Computed values

crystal	symmetry	theory	magnetisation [T]	spin polarisation at Fermi level [%]
MnFe$_5$Al$_6$	Cmmm	r2SCAN meta-GGA	0.036	-5